DFT results

Task: estimate the transition-state theory on rev-vdW-DF2//r2SCAN+rVV10 result for the reaction Ru(EtCp)2 → C14H17Ru* + H* (by C-H scission; Ru(EtCp)2 = bis(ethylcyclopentadienyl)ruthenium) at a full inhibitor layer of 3-hexyne (bound by hexyne → C6H9* + ½ H2; 3.4 per nm²), less one molecule per cell, on clean (110) surface of tungsten (at a gas pressure of 10 Pa, in a 1.48 nm² simulation cell) (remark: not checked against measurements; with estimated vibrations).
Answer: Arrhenius activation energy referenced to the adsorbed state at 250 °C 0.75 eV, log10 of the forward rate constant from the adsorbed state (s⁻¹) at 250 °C 5.4, decadic logarithm of the reverse reaction rate constant, k in s⁻¹, at 250 °C -0.1 and decadic logarithm of the reaction probability per incident molecule at 250 °C -6.6

Q: What does transition-state theory on rev-vdW-DF2//r2SCAN+rVV10 give for the reaction Ti(NMe2)4 → C8H23N4Ti* + H* (by C-H scission; Ti(NMe2)4 = tetrakis(dimethylamido)titanium) at a full inhibitor layer of bis(dimethylamino)dimethylsilane (bound by SiMe2(NMe2)2 → SiC6H17N2* + ½ H2; 1.9 per nm²), less one molecule per cell, on bare Ru(0001) (1.57 nm² cell, gas at 10 Pa) (remark: not checked against measurements; with estimated vibrations)?
A: The Arrhenius activation energy referenced to the adsorbed state at 250 °C is 0.41 eV, the log10 of the forward rate constant from the adsorbed state (s⁻¹) at 250 °C is 4.2, the decadic logarithm of the reverse reaction rate constant, k in s⁻¹, at 250 °C is 4.9 and the decadic logarithm of the reaction probability per incident molecule at 250 °C is -6.1.

Q: What does transition-state theory on ωB97M-V//r2SCAN+rVV10 give for the reaction O-H* + Ru(tmm)(CO)3 → O-Ru(CO)3(tmm·H)* (Ru(tmm)(CO)3 = tricarbonyl(trimethylenemethane)ruthenium) at a full inhibitor layer of 2,2,6,6-tetramethyl-3,5-heptanedione (enol) (bound by Hthd + OH* → C11H19O2* + H2O; 1.4 per nm²), less one molecule per cell, on amorphous SiO2 with 4.1 OH per nm² (1.45 nm² cell, gas at 10 Pa) (remark: not checked against measurements; one patch of a glass that a learned potential made; the slab has a lower form; with estimated vibrations)?
A: The Arrhenius activation energy referenced to the adsorbed state at 250 °C is 1.05 eV, the log10 of the forward rate constant from the adsorbed state (s⁻¹) at 250 °C is 2.1, the decadic logarithm of the reverse reaction rate constant, k in s⁻¹, at 250 °C is 1.6 and the log10 of the forward turnover frequency in s⁻¹ at 250 °C, neglecting the reverse reaction is -3.9.

Task: estimate the transition-state theory on rev-vdW-DF2//r2SCAN+rVV10 result for the reaction N-H* + Ru(EtCp)2 → N-Ru(EtCp)* + EtCpH (Ru(EtCp)2 = bis(ethylcyclopentadienyl)ruthenium) at a full inhibitor layer of benzoic acid (bound by PhCOOH + NH2* → C7H5O2* + NH3; 4.3 per nm²), less one molecule per cell, on amorphous Si3N4 with 4.3 NH2 and 4.3 NH per nm² (1.16 nm² cell, gas at 10 Pa) (remark: not checked against measurements; from a constrained structure, not a true saddle; its edge-sharing tetrahedra may be unusually reactive; one patch of a glass that a learned potential made; the slab has a lower form; with estimated vibrations).
Answer: Arrhenius activation energy referenced to the adsorbed state at 250 °C 5.38 eV, log10 of the forward rate constant from the adsorbed state (s⁻¹) at 250 °C -38.9 and decadic logarithm of the reaction probability per incident molecule at 250 °C -51.4

Q: What does transition-state theory on r2SCAN+rVV10 give for the reaction Ru(EtCp)2 → C14H17Ru* + H* (by C-H scission, on the surface's metal atoms; Ru(EtCp)2 = bis(ethylcyclopentadienyl)ruthenium) at a full inhibitor layer of butylamine (bound by BuNH2 → C4H10N* + ½ H2; 5.6 per nm²) on pristine (100) surface of TiN (at a gas pressure of 10 Pa, in a 1.78 nm² simulation cell) (remark: not checked against measurements; a higher saddle may lie on the way; from a constrained structure, not a true saddle; its electronic state is in doubt; other bonds change too; with estimated vibrations)?
A: The Arrhenius activation energy referenced to the adsorbed state at 250 °C is 2.61 eV, the base-10 logarithm of the Arrhenius A factor for reaction from the adsorbed precursor state in s⁻¹ at 250 °C is 13.5 and the log10 of the forward rate constant from the adsorbed state (s⁻¹) at 250 °C is -11.6.

Q: What does transition-state theory on optB88-vdW//r2SCAN+rVV10 give for the reaction Mo(C6H6)2 → C12H11Mo* + H* (by C-H scission) at a full inhibitor layer of butanethiol (bound by BuSH → C4H9S* + ½ H2; 5.9 per nm²) on clean (110) surface of molybdenum (at a gas pressure of 10 Pa, in a 1.54 nm² simulation cell) (remark: not checked against measurements; from a constrained structure, not a true saddle; the inhibitors move aside, over an unknown barrier; with estimated vibrations)?
A: The Arrhenius activation energy referenced to the adsorbed state at 250 °C is 6.70 eV and the log10 of the forward rate constant from the adsorbed state (s⁻¹) at 250 °C is -52.8.

Q: What does transition-state theory on r2SCAN+rVV10 give for the reaction O-H* + HfCl4 → O-HfCl3* + HCl at a full inhibitor layer of acetic acid (bound by AcOH + OH* → C2H3O2* + H2O; 6.7 per nm²), less one molecule per cell, on amorphous HfO2 with 6.7 OH per 100 Å² of surface (at a gas pressure of 10 Pa, in a 1.19 nm² simulation cell) (remark: not checked against measurements; from a constrained structure, not a true saddle; one patch of a glass that a learned potential made; with estimated vibrations)?
A: The Arrhenius activation energy referenced to the adsorbed state at 250 °C is 1.45 eV, the base-10 logarithm of the Arrhenius A factor for reaction from the adsorbed precursor state in s⁻¹ at 250 °C is 13.1, the log10 of the forward rate constant from the adsorbed state (s⁻¹) at 250 °C is -0.9 and the decadic logarithm of the reaction probability per incident molecule at 250 °C is -3.4.

Task: estimate the transition-state theory on optB88-vdW//r2SCAN+rVV10 result for the reaction TiBr4 → TiBr3* + Br* on bare Cu(111) (0.88 nm² cell, gas at 10 Pa) (remark: r2SCAN+rVV10 missed its lab check on sticking probabilities; a lower path may exist; a structure isn't fully relaxed).
Answer: Arrhenius activation energy referenced to the adsorbed state at 250 °C 0.13 eV, log10 of the forward rate constant from the adsorbed state (s⁻¹) at 250 °C 11.3, decadic logarithm of the reverse reaction rate constant, k in s⁻¹, at 250 °C 10.3 and log10 of the forward turnover frequency in s⁻¹ at 250 °C, neglecting the reverse reaction 4.1

Q: What does transition-state theory on r2SCAN+rVV10 give for the reaction O-H* + MoCl5 → O-MoCl4* + HCl at a full inhibitor layer of 1,2,4-triazole (bound by triazole + OH* → C2H2N3* + H2O; 2.7 per nm²), less one molecule per cell, on amorphous Al2O3 with 7.2 OH per 100 Å² of surface (at a gas pressure of 10 Pa, in a 1.11 nm² simulation cell) (remark: not checked against measurements; one patch of a glass that a learned potential made; the slab has a lower form; with estimated vibrations)?
A: The Arrhenius activation energy referenced to the adsorbed state at 400 °C is 0.55 eV, the base-10 logarithm of the Arrhenius A factor for reaction from the adsorbed precursor state in s⁻¹ at 400 °C is 13.2, the log10 of the forward rate constant from the adsorbed state (s⁻¹) at 400 °C is 9.1, the decadic logarithm of the reverse reaction rate constant, k in s⁻¹, at 400 °C is 7.6 and the decadic logarithm of the reaction probability per incident molecule at 400 °C is 0.0.

Task: estimate the transition-state theory on HSE06-D3(BJ)//r2SCAN+rVV10 result for the reaction AsH3 → AsH2* + H* (opening one of the surface's Si-Si bonds) on dimerized Si(100)-(2×1) surface saturated with one H atom per dimer atom (at a gas pressure of 10 Pa, in a 1.18 nm² simulation cell) (remark: r2SCAN+rVV10 missed its lab check on sticking probabilities).
Answer: Arrhenius activation energy referenced to the adsorbed state at 250 °C 1.68 eV, log10 of the forward rate constant from the adsorbed state (s⁻¹) at 250 °C -4.4, decadic logarithm of the reverse reaction rate constant, k in s⁻¹, at 250 °C -6.0 and decadic logarithm of the reaction probability per incident molecule at 250 °C -16.8